Calculated properties

The reaction Y-O + NH3 → Y-NH2 + H-O of one molecule with one Y-O bond in Y2Si2O7 (amorphous) (at one 2.39 Å bond picked for a low transition state, with the attacked Y bonded to 8 O, and the leaving O to 1 Si and 2 Y at angles of 92° and 112° to the bond, in the product) was studied in r2SCAN+rVV10 (remark: a learned potential made the glass; other bonds change too), where its distance from the attacked Y to the leaving O equals 3.18 Å, its distance from the attacked Y to the molecule's N equals 2.33 Å, its distance from the molecule's N to the transferred H equals 2.00 Å and its distance from the leaving O to the transferred H equals 0.98 Å.
The reaction Y-O + H2 → Y-H + H-O of one molecule with one Y-O bond in amorphous Y2O3 (at one 2.29 Å bond picked as typical, with the attacked Y bonded to 6 O, and the leaving O to 4 Y at angles of 99°, 114° and 120° to the bond, in the product) was studied in r2SCAN+rVV10 (remark: a learned potential made the glass; other bonds change too; the molecule splits at another bond first; the attacked bond doesn't fully break), where its distance from the attacked Y to the leaving O equals 2.60 Å, its distance from the attacked Y to the molecule's attacking H equals 2.21 Å, its distance from the molecule's attacking H to the transferred H equals 3.39 Å and its distance from the leaving O to the transferred H equals 1.04 Å.